Relaxed structures from a DFT study of AlI3 adsorbed on Al-terminated D023-ZrAl3(110)

They can include metastable forms and reference structures, such as a clean host or a free molecule. Learned potentials proposed many of the starting structures, and made any amorphous part.

A slab (Al67I3Zr18), relaxed in rev-vdW-DF2 with the first 48 atoms held:
88
Lattice="12.1265 0 0 -0.2084 12.1247 0 0 0 25" pbc="T T F"
Al 6.063 0 6
Al 0.993 1.01 6
Al 8.05 2.021 6
Al 2.979 3.031 6
Al 10.036 4.042 6
Al 4.966 5.052 6
Al -0.104 6.062 6
Al 6.952 7.073 6
Al 1.882 8.083 6
Al 8.938 9.094 6
Al 3.869 10.104 6
Al 10.925 11.114 6
Al 3.529 0.505 7.417
Zr 10.662 1.439 7.417
Zr 5.437 2.602 7.417
Al 0.444 3.537 7.417
Al 7.502 4.546 7.417
Zr 2.508 5.481 7.417
Zr 9.41 6.644 7.417
Al 4.416 7.579 7.417
Al 11.474 8.588 7.417
Zr 6.481 9.523 7.417
Zr 1.256 10.685 7.417
Al 8.389 11.62 7.417
Al 6.063 0 8.834
Al 0.993 1.01 8.834
Al 8.05 2.021 8.834
Al 2.979 3.031 8.834
Al 10.036 4.042 8.834
Al 4.966 5.052 8.834
Al -0.104 6.062 8.834
Al 6.952 7.073 8.834
Al 1.882 8.083 8.834
Al 8.938 9.094 8.834
Al 3.869 10.104 8.834
Al 10.925 11.114 8.834
Zr 3.451 0.581 10.25
Al 10.584 1.516 10.25
Al 5.515 2.525 10.25
Zr 0.522 3.46 10.25
Zr 7.423 4.623 10.25
Al 2.43 5.558 10.25
Al 9.488 6.567 10.25
Zr 4.495 7.502 10.25
Zr 11.396 8.665 10.25
Al 6.403 9.599 10.25
Al 1.334 10.608 10.25
Zr 8.467 11.543 10.25
Al 6.049 0.002 11.591
Al 8.053 2.012 11.582
Al 10.04 4.04 11.586
Al 12.019 6.061 11.588
Al 1.881 8.085 11.59
Al 3.875 10.11 11.586
Al 1.009 1.026 11.731
Al 2.963 3.012 11.722
Al 4.965 5.051 11.69
Al 6.942 7.061 11.704
Al 8.954 9.111 11.706
Al 10.919 11.109 11.695
Zr 10.66 1.458 13.046
Zr 5.455 2.588 13.041
Zr 2.486 5.489 13.048
Zr 1.269 10.674 13.049
Zr 9.404 6.641 13.058
Zr 6.461 9.537 13.074
Al 11.398 8.674 13.344
Al 8.475 11.562 13.332
Al 3.502 0.544 13.417
Al 0.505 3.481 13.413
Al 7.441 4.59 13.398
Al 4.488 7.477 13.355
Al 8.07 2.037 14.232
Al 10.039 4.048 14.238
Al 12.006 6.075 14.248
Al 1.863 8.072 14.249
Al 3.809 10.073 14.229
Al 6.091 0.076 14.323
Al 2.973 3.01 14.54
Al 4.951 5.023 14.477
Al 1.023 1.032 14.552
Al 6.973 6.999 14.592
Al 8.898 9.001 14.573
Al 10.987 11.179 14.57
Al 6.204 9.601 15.761
I 9.93 10.07 16.893
I 5.863 11.744 17.264
I 6.271 7.504 17.406

A slab (Al67I3Zr18), relaxed in rev-vdW-DF2 with the first 48 atoms held:
88
Lattice="12.1265 0 0 -0.2084 12.1247 0 0 0 25" pbc="T T F"
Al 6.063 0 6
Al 0.993 1.01 6
Al 8.05 2.021 6
Al 2.979 3.031 6
Al 10.036 4.042 6
Al 4.966 5.052 6
Al -0.104 6.062 6
Al 6.952 7.073 6
Al 1.882 8.083 6
Al 8.938 9.094 6
Al 3.869 10.104 6
Al 10.925 11.114 6
Al 3.529 0.505 7.417
Zr 10.662 1.439 7.417
Zr 5.437 2.602 7.417
Al 0.444 3.537 7.417
Al 7.502 4.546 7.417
Zr 2.508 5.481 7.417
Zr 9.41 6.644 7.417
Al 4.416 7.579 7.417
Al 11.474 8.588 7.417
Zr 6.481 9.523 7.417
Zr 1.256 10.685 7.417
Al 8.389 11.62 7.417
Al 6.063 0 8.834
Al 0.993 1.01 8.834
Al 8.05 2.021 8.834
Al 2.979 3.031 8.834
Al 10.036 4.042 8.834
Al 4.966 5.052 8.834
Al -0.104 6.062 8.834
Al 6.952 7.073 8.834
Al 1.882 8.083 8.834
Al 8.938 9.094 8.834
Al 3.869 10.104 8.834
Al 10.925 11.114 8.834
Zr 3.451 0.581 10.25
Al 10.584 1.516 10.25
Al 5.515 2.525 10.25
Zr 0.522 3.46 10.25
Zr 7.423 4.623 10.25
Al 2.43 5.558 10.25
Al 9.488 6.567 10.25
Zr 4.495 7.502 10.25
Zr 11.396 8.665 10.25
Al 6.403 9.599 10.25
Al 1.334 10.608 10.25
Zr 8.467 11.543 10.25
Al 8.053 2.025 11.6
Al 10.036 4.04 11.593
Al -0.104 6.06 11.559
Al 1.886 8.086 11.584
Al 3.868 10.102 11.587
Al 5.867 12.122 11.571
Al 1.002 1.027 11.707
Al 2.979 3.027 11.702
Al 4.986 5.065 11.722
Al 6.939 7.056 11.72
Al 8.95 9.107 11.715
Al 10.906 11.108 11.711
Zr 2.507 5.498 13.043
Zr 9.423 6.641 13.035
Zr 6.465 9.522 13.042
Zr 1.244 10.695 13.049
Zr 10.656 1.458 13.095
Zr 5.454 2.583 13.051
Al 8.425 11.564 13.343
Al 3.457 0.575 13.421
Al 0.518 3.485 13.395
Al 7.468 4.577 13.445
Al 4.486 7.51 13.425
Al 11.407 8.651 13.394
Al -0.086 6.098 14.204
Al 1.886 8.105 14.236
Al 3.854 10.098 14.241
Al 5.826 12.097 14.219
Al 8.007 1.961 14.344
Al 10.057 4.11 14.322
Al 2.996 3.048 14.504
Al 4.986 5.053 14.543
Al 6.96 7.054 14.541
Al 8.939 9.108 14.534
Al 10.917 11.084 14.52
Al 1.023 0.963 14.638
Al 10.588 1.705 15.888
I 10.569 4.239 17.062
I 8.332 1.03 17.168
I 0.596 0.844 17.426

A slab (Al67I3Zr18), relaxed in rev-vdW-DF2 with the first 48 atoms held:
88
Lattice="12.1265 0 0 -0.2084 12.1247 0 0 0 25" pbc="T T F"
Al 6.063 0 6
Al 0.993 1.01 6
Al 8.05 2.021 6
Al 2.979 3.031 6
Al 10.036 4.042 6
Al 4.966 5.052 6
Al -0.104 6.062 6
Al 6.952 7.073 6
Al 1.882 8.083 6
Al 8.938 9.094 6
Al 3.869 10.104 6
Al 10.925 11.114 6
Al 3.529 0.505 7.417
Zr 10.662 1.439 7.417
Zr 5.437 2.602 7.417
Al 0.444 3.537 7.417
Al 7.502 4.546 7.417
Zr 2.508 5.481 7.417
Zr 9.41 6.644 7.417
Al 4.416 7.579 7.417
Al 11.474 8.588 7.417
Zr 6.481 9.523 7.417
Zr 1.256 10.685 7.417
Al 8.389 11.62 7.417
Al 6.063 0 8.834
Al 0.993 1.01 8.834
Al 8.05 2.021 8.834
Al 2.979 3.031 8.834
Al 10.036 4.042 8.834
Al 4.966 5.052 8.834
Al -0.104 6.062 8.834
Al 6.952 7.073 8.834
Al 1.882 8.083 8.834
Al 8.938 9.094 8.834
Al 3.869 10.104 8.834
Al 10.925 11.114 8.834
Zr 3.451 0.581 10.25
Al 10.584 1.516 10.25
Al 5.515 2.525 10.25
Zr 0.522 3.46 10.25
Zr 7.423 4.623 10.25
Al 2.43 5.558 10.25
Al 9.488 6.567 10.25
Zr 4.495 7.502 10.25
Zr 11.396 8.665 10.25
Al 6.403 9.599 10.25
Al 1.334 10.608 10.25
Zr 8.467 11.543 10.25
Al 8.05 2.023 11.56
Al 10.035 4.044 11.592
Al 12.018 6.058 11.6
Al 1.87 8.086 11.571
Al 3.869 10.106 11.587
Al 5.851 12.123 11.584
Al 1.006 1.027 11.72
Al 2.96 3.018 11.721
Al 4.967 5.056 11.702
Al 6.944 7.056 11.707
Al 8.957 9.1 11.712
Al 10.913 11.101 11.715
Zr 10.649 1.442 13.034
Zr 5.439 2.585 13.043
Zr 6.493 9.513 13.049
Zr 1.272 10.686 13.042
Zr 2.492 5.5 13.051
Zr 9.415 6.625 13.095
Al 11.438 8.643 13.343
Al 3.46 0.573 13.425
Al 0.478 3.507 13.447
Al 7.428 4.597 13.394
Al 4.489 7.507 13.42
Al 8.457 11.557 13.394
Al 8.031 1.986 14.205
Al 1.911 8.111 14.22
Al 3.882 10.109 14.241
Al 5.852 12.103 14.236
Al 10.016 3.972 14.32
Al -0.061 6.124 14.344
Al 0.986 1.029 14.541
Al 2.96 3.029 14.543
Al 4.949 5.034 14.504
Al 8.947 9.124 14.52
Al 10.925 11.1 14.533
Al 6.923 7.12 14.639
Al 9.483 6.373 15.888
I 9.502 3.839 17.06
I 11.737 7.045 17.171
I 7.346 7.232 17.425
